First-principles data

At the HSE06 hybrid DFT level, VMg₂O₄ (space group I4₁/amd) (remark: the magnetic order is undecided) shows a magnetization M of 0.14 Bohr magnetons per atom.

At the r²SCAN+rVV10 level, Zn₂PdMg (space group Fm3̄m) shows a volume per atom of 14.7 Å^3/atom.

According to r2SCAN meta-GGA, the In₂Sc₆O (311) surface (space group Fm3̄m) has a work function of 3.47 eV.

According to phonons at Γ and the response to a field (r²SCAN+rVV10), Li2SiS3 (space group Cmc21) has a static relative permittivity supplied to AMSET of 6.6 and an effective polar phonon energy of 59 meV.

According to r²SCAN+rVV10, Ba4SrO5 (space group R-3m) has a bulk modulus B_0 of 82 GPa.

At the r²SCAN+U level, the MnTeO₃ (110) surface (space group Pnma) shows a surface energy of 0.47 J/m^2.

According to r2SCAN meta-GGA, Mg₃Cs₂Te₄ (space group Ibam) has a volume per atom of 38.5 Å^3/atom.

According to r2SCAN meta-GGA, the CaBa₂O₃ (101̄3) surface (space group P3̄m1) has a surface energy of 0.57 J/m^2.

According to r²SCAN+U, Au₂NiGeO₄ (space group P2/m) has a volume per atom of 11.9 Å^3/atom.

At the r2SCAN meta-GGA level, ZrCa₆Se₈ (space group Fm3̄m) shows a bulk modulus B_0 of 46 GPa.

At the r2SCAN meta-GGA level, NbHfC₂ (space group R3̄m) shows a r2SCAN resistivity of a square wire of width 8 nm at room temperature of 34.3 μΩ·cm.

According to r²SCAN's bands fitted to HSE06's (with spin-orbit coupling), Bi₂TeS₂ (space group R3m) has an E_g of the adopted band structure in HSE06 with spin-orbit interaction of 0.31 eV.

At the r²SCAN+rVV10 level, the Sn₂CdBeSb₄ (102) surface (space group I4̄2m) shows a surface energy of 0.66 J/m^2.

At the r2SCAN meta-GGA level, SnNi₂Tm₂ (space group P4/mbm) shows a net transport spin polarization along the majority-spin direction of 0.00 %, a minimum plasma frequency over all directions of 3.39 eV, an intraband plasma frequency maximised over crystal directions of 5.57 eV, a resistivity × mean free path (ρλ) of 14.6 10⁻¹⁶ Ω m², a ρ × λ (best axis) of 9.5 10⁻¹⁶ Ω m² and a (ρλ)_max (worst axis) of 19.7 10⁻¹⁶ Ω m².

According to r²SCAN+U with independent particles and HSE06's gap, V₄O₁₃P₂ (space group P1) (gap: HSE06, wavelength: 365, thickness: 500) has a spread in the absorption edge across light polarizations of 0.08 eV, an optical absorption coefficient α at 365 nm of 9.36 per μm, a photovoltaic efficiency limit for an absorber thickness of 500 nm of 7.9 % and an independent-particle electronic dielectric constant of 4.67.

At the DFT (PBEsol) level, TaHfN (space group P3m1) shows a volume per atom of 14.1 Å^3/atom.

At the r2SCAN meta-GGA level, Sn₅Pt₃Nd₂ (space group Cmc2₁) (remark: 4f moments left out) shows a magnetization M of 0.00 Bohr magnetons per atom.

At the r²SCAN+rVV10 level, the Ta₄BTe₈ (100) surface (space group Pbam) shows a surface energy of 0.44 J/m^2.

According to r²SCAN, from the elastic constants, PbGe₂O₆ (space group P3̄1m) has a v_L (polycrystal) of 6.46 km/s, a shear-wave speed in the polycrystal of 3.58 km/s and an elastic Debye temperature of 535 K.

According to r²SCAN+U, Cu₃SrGe₄O₁₂ (space group Im3̄) has a theoretical density of 6.60 g/cm^3 and an E_hull (compound itself excluded from the hull) of 45 meV/atom.

According to r²SCANh, Ta₃HoO₉ (space group P2₁/m) (remark: without LO-TO splitting) has an ω_max(Γ) of 976 cm⁻¹.

According to r2SCAN meta-GGA, the IrSbTe (110) surface (space group P2₁3) has a surface energy of 1.36 J/m^2.

According to r2SCAN meta-GGA, olivine-type SnMg₂S₄ has a theoretical density of 3.21 g/cm^3, an E_hull (compound itself excluded from the hull) of 10 meV/atom and a crystal binding energy relative to isolated atoms of 3.80 eV atom⁻¹. Experiment gives it a density of 3.237 g/cm³ (orthorhombic, single crystal, calculated from X-ray cell).

According to r2SCAN meta-GGA, Li2Pd2Ge (space group Immm) (no spin) has a theoretical density of 6.30 g/cm^3, a crystal binding energy relative to isolated atoms of 3.46 eV atom⁻¹ and a DOS at the Fermi level of 0.364 per eV per atom.